Simulation summary

rev-vdW-DF2 predicts that H at one N site 4.8 Å deep in the N-terminated ε-TaN(10-11) slab (remark: this method missed its lab check on pure metals) has a substitution energy (H taken from gaseous ½ H2, N returned to gaseous NH3 minus 3/2 H2) of 3.00 eV.
RPBE on rescaled rev-vdW-DF2 geometries predicts that Nb_Ni in the outermost plane of the ferromagnetic Ni(111) surface (remark: the same calculation in rev-vdW-DF2 missed its lab check on pure metals) has a substitution energy (Nb taken from solid Nb, Ni returned to ferromagnetic solid Ni) of -0.49 eV and a segregation energy (from the like site 4.0 Å deep, negative if this site is favored) of 0.18 eV.
rev-vdW-DF2 gives H in place of one Ti atom 4.2 Å below the TiN(100) surface (H sits at the side of the vacancy, whose formation is included) (remark: this method missed its lab check on pure metals; run without spin, though it may be magnetic) a substitution energy (H taken from gaseous ½ H2, Ti returned to solid Ti) of 3.97 eV.
RPBE on rescaled rev-vdW-DF2 geometries predicts that a single Nb_Si defect 2.7 Å beneath the Si-terminated IrSi(011) surface (axes b < a < c) (remark: the same calculation in rev-vdW-DF2 missed its lab check on pure metals; a whole plane shifted sideways, so it may depend on the slab's size) has a substitution energy (Nb taken from solid Nb, Si returned to solid Si) of 0.72 eV.
RPBE on rescaled rev-vdW-DF2 geometries gives a single Pd_Al defect 5.3 Å beneath the Al-terminated Al3Ta(110) surface (remark: the same calculation in rev-vdW-DF2 missed its lab check on pure metals) a substitution energy (Pd taken from solid Pd, Al returned to solid Al) of -0.29 eV.
DFT-r2SCAN gives tantalum in place of an iridium atom in amorphous Ir45Ta55 (mean over sites) (remark: not checked against measurements; a learned potential made the glass; only 2 sites gave a value) a substitution energy (against bulk Ta and bulk Ir) of 1.01 eV.
r²SCAN+rVV10 on rescaled rev-vdW-DF2 geometries predicts that one Rh atom filling a monovacancy 1.5 Å beneath the W(100) surface (remark: the same calculation in rev-vdW-DF2 missed its lab check on pure metals) has a substitution energy (Rh taken from solid Rh, W returned to solid W) of 1.10 eV and a segregation energy (from the like site 4.6 Å deep, negative if this site is favored) of 0.30 eV.
RPBE on rescaled rev-vdW-DF2 geometries predicts that a single Hf-for-Si substitution 2.8 Å deep in the Si/Ti-terminated C54-TiSi2(131) slab (axes a < b < c) (remark: the same calculation in rev-vdW-DF2 missed its lab check on pure metals) has a substitution energy (Hf taken from solid Hf, Si returned to solid Si) of 1.05 eV and a segregation energy (from the like site 4.6 Å deep, negative if this site is favored) of -0.21 eV.
RPBE on r²SCAN geometries gives silicon in place of an tungsten atom in amorphous W50Si20N30 (mean over sites) (remark: not checked against measurements; a learned potential made the glass) a substitution energy (against bulk Si and bulk W) of 0.34 eV.
RPBE on rescaled rev-vdW-DF2 geometries predicts that a single Sn_Al defect 5.7 Å beneath the Al-terminated NiAl(100) surface (remark: the same calculation in rev-vdW-DF2 missed its lab check on pure metals; the clean slab may be magnetic) has a substitution energy (Sn taken from solid α-Sn, Al returned to solid Al) of 1.75 eV.
BEEF-vdW on rescaled rev-vdW-DF2 geometries gives a single Pd-for-Ni substitution 1.6 Å under the mixed Ni–Si termination of NiSi(010) (axes b < a < c) (remark: the same calculation in rev-vdW-DF2 missed its lab check on pure metals) a substitution energy (Pd taken from solid Pd, Ni returned to ferromagnetic solid Ni) of 0.34 eV and a segregation energy (from the like site 5.0 Å deep, negative if this site is favored) of 0.01 eV.
BEEF-vdW on rescaled rev-vdW-DF2 geometries gives the TiSi(210) slab with one C atom substituted at the Ti site 0.8 Å below its Si/Ti-terminated surface (axes b < c < a, C relaxes off the site) (remark: the same calculation in rev-vdW-DF2 missed its lab check on pure metals; run without spin, though it may be magnetic; metastable, as the impurity lies lower away from the site) a substitution energy (C taken from gaseous CH4 minus 2 H2, Ti returned to solid Ti) of 5.12 eV and a segregation energy (from the like site 5.1 Å deep, negative if this site is favored) of -0.63 eV.
BEEF-vdW on rescaled rev-vdW-DF2 geometries predicts that one Pd atom filling a monovacancy 4.4 Å beneath the Ru(10-11) surface (remark: the same calculation in rev-vdW-DF2 missed its lab check on pure metals) has a substitution energy (Pd taken from solid Pd, Ru returned to solid Ru) of 0.58 eV.
RPBE on r²SCAN geometries gives gallium in place of an tantalum atom in amorphous Ta50C25N25 (mean over sites) (remark: not checked against measurements; a learned potential made the glass) a substitution energy (against bulk Ga and bulk Ta) of 2.14 eV.
RPBE on r²SCAN geometries predicts that palladium in place of an nickel atom in amorphous Ni50Ta50 (mean over sites) (remark: not checked against measurements; a learned potential made the glass; only 2 sites gave a value) has a substitution energy (against bulk Pd and bulk Ni) of 0.19 eV.
RPBE on r²SCAN geometries gives B on W's site in amorphous Ni55W45 (mean over sites) (remark: not checked against measurements; a learned potential made the glass; only 1 site gave a value) a substitution energy (against bulk B and bulk W) of 0.90 eV.
BEEF-vdW on rescaled rev-vdW-DF2 geometries predicts that Rh in place of one Si atom in the top plane of the Si-terminated TaSi2(10-12) surface (Rh relaxes off the site) (remark: the same calculation in rev-vdW-DF2 missed its lab check on pure metals) has a substitution energy (Rh taken from solid Rh, Si returned to solid Si) of 0.97 eV and a segregation energy (from the like site 4.2 Å deep, negative if this site is favored) of -0.20 eV.
rev-vdW-DF2 gives the tetragonal MoSi2(110) surface (Mo/Si-terminated) containing one H-on-Mo point defect 0.1 Å deep (H sits at the side of the vacancy, whose formation is included) (remark: this method missed its lab check on pure metals) a substitution energy (H taken from gaseous ½ H2, Mo returned to solid Mo) of 1.25 eV and a segregation energy (from the like site 4.6 Å deep, negative if this site is favored) of -2.87 eV.
r²SCAN+rVV10 on rescaled rev-vdW-DF2 geometries gives the Rh_W defect 5.1 Å beneath the Si-terminated surface of tetragonal WSi2(112) (remark: the same calculation in rev-vdW-DF2 missed its lab check on pure metals) a substitution energy (Rh taken from solid Rh, W returned to solid W) of 0.14 eV.
BEEF-vdW on rescaled rev-vdW-DF2 geometries gives one iridium atom incorporated in delta-phase Ni2Si at the silicon lattice site 3.1 Å below the (100) surface terminated by nickel (axes b < a < c) (remark: the same calculation in rev-vdW-DF2 missed its lab check on pure metals; the clean slab may be magnetic; a whole plane shifted sideways, so it may depend on the slab's size) a substitution energy (Ir taken from solid Ir, Si returned to solid Si) of 2.49 eV.
BEEF-vdW on rescaled rev-vdW-DF2 geometries predicts that Rh substituting for one Si atom in the top layer of Si/Ti-terminated Ti5Si3(0001) (remark: the same calculation in rev-vdW-DF2 missed its lab check on pure metals) has a substitution energy (Rh taken from solid Rh, Si returned to solid Si) of 0.57 eV and a segregation energy (from the like site 5.1 Å deep, negative if this site is favored) of -0.62 eV.
DFT-r2SCAN gives lanthanum in place of an tantalum atom in amorphous Ta39Al14N47 (mean over sites) (remark: not checked against measurements; a learned potential made the glass) a substitution energy (against bulk La and bulk Ta) of 0.90 eV.
RPBE on rescaled rev-vdW-DF2 geometries predicts that Sn in place of one Ru atom 4.2 Å below the Al/Ru-terminated RuAl(110) surface (remark: the same calculation in rev-vdW-DF2 missed its lab check on pure metals) has a substitution energy (Sn taken from solid α-Sn, Ru returned to solid Ru) of 1.47 eV.
DFT-r2SCAN gives zirconium in place of an titanium atom in amorphous Ti38B25N37 (mean over sites) (remark: not checked against measurements; a learned potential made the glass) a substitution energy (against bulk Zr and bulk Ti) of 0.40 eV.